Calculated properties

Q: What does DFT (r2SCAN) give for Li₂CdPbBr₆ (lithium cadmium lead bromide) [R3]?
A: The energy of formation is -1.4 eV per atom.

Q: What does AM05 give for Cd₆ZnSe₇ (cadmium zinc selenide) [R3m] (remark: doubtful: it includes the strain energy of another functional's geometry)?
A: The energy of formation is -0.6 eV per atom.

Task: estimate the WC result for Na₄GaI₅ (sodium gallium iodide) [C2/m] (remark: doubtful: it includes the strain energy of another functional's geometry).
Answer: energy of formation -1.2 eV per atom

Task: estimate the DFT (PBEsol) result for the Ti-Hf compound TiHf₄ [R3̄m].
Answer: energy of formation 0.2 eV per atom

Task: estimate the MACE-MPA-0 (machine-learned potential) result for the Sc-Pt-In compound Sc₃Pt₂In [P4/mmm].
Answer: energy of formation -1.0 eV per atom

Task: estimate the r²SCAN+SOC result for the Ta-Mo compound TaMo₅ [Cmmm].
Answer: energy of formation -0.1 eV per atom

Q: What does SG4 give for Ag₂CdPbTe₄ (silver cadmium lead telluride) [I4̄2m]?
A: The energy of formation is -0.1 eV per atom.

Q: What does DFT (r2SCAN) give for Zr4CN2 [I4/mmm] (remark: doubtful: two programs disagree under PBEsol)?
A: The energy of formation is -1.4 eV per atom.

Task: estimate the OFR2 result for the Sr-Hg-In compound SrHg₂In₂ [I4/mmm].
Answer: energy of formation -0.4 eV per atom

Q: What does DFT (PBEsol) give for C₄Nb₅Mo₃ [Cm]?
A: The energy of formation is -0.4 eV per atom.

Q: What does optPBE-vdW give for the Na-La-Y-Ag compound NaLaYAg [P4mm]?
A: The energy of formation is 0.0 eV per atom.

Q: What does r²SCAN+rVV10 give for the Rh-Co-Al compound Rh₂CoAl₃ [P4/mmm]?
A: The energy of formation is -1.0 eV per atom.

Task: estimate the hybrid DFT (HSE06) result for In₂AlGaNSb₃ [Pmm2].
Answer: energy of formation 0.0 eV per atom

Q: What does PET-MAD-S 1.6 (machine-learned potential) give for Fr₂BaCl₄ (francium barium chloride) [I4/mmm]?
A: The energy of formation is -2.4 eV per atom.

Task: estimate the hybrid DFT (HSE06) result for Sr₂AlBiO₆ (strontium aluminum bismuth oxide) [I4/m].
Answer: energy of formation -2.3 eV per atom

Task: estimate the hybrid DFT (HSE06) result for Ga₂AlAsSb₂ [I4̄m2].
Answer: energy of formation 0.0 eV per atom

Task: estimate the SCAN+rVV10 result for GeSn₂ [P3m1] (remark: doubtful: it includes the strain energy of another functional's geometry).
Answer: energy of formation 0.1 eV per atom

Task: estimate the PET-OMat-S (machine-learned potential) result for TiNbSi₂As₂ [P4mm].
Answer: energy of formation -0.6 eV per atom

Q: What does vdW-DF2 give for PbAg₂Se₂ (lead silver selenide) [P3̄m1]?
A: The energy of formation is -0.3 eV per atom.

Task: estimate the MS-B86bl result for RhCuTe4 [P2/m] (remark: doubtful: it includes the strain energy of another functional's geometry).
Answer: energy of formation -0.3 eV per atom

Q: What does rMS-RPBEl give for MgAg₂SnSe₄ (magnesium silver tin selenide) [I4̄2m]?
A: The energy of formation is -0.4 eV per atom.

Q: What does DFT (LDA) give for the Co-W-Mo compound CoWMo₆ [C2/m] (remark: not the ground state; doubtful: it includes the strain energy of another functional's geometry)?
A: The energy of formation is 0.1 eV per atom.

Task: estimate the MS2 result for the Y-Zn-Ga compound YZnGa [P6₃mc].
Answer: energy of formation -0.6 eV per atom

Task: estimate the DFT (PBEsol) result for V₂TaC₂ (vanadium tantalum carbide) [C2/c].
Answer: energy of formation -0.6 eV per atom